First-principles data

DSH run on Pb₂CdS₃ (I4/mmm, no. 139), under biaxial strain of +1.5% in the (110) plane finished: calculated Eg^dir = 1.666 eV
AM05 run on ScBiO₃ (Cc, no. 9), at a pressure of 10 GPa finished: calculated Eg^dir = 2.558 eV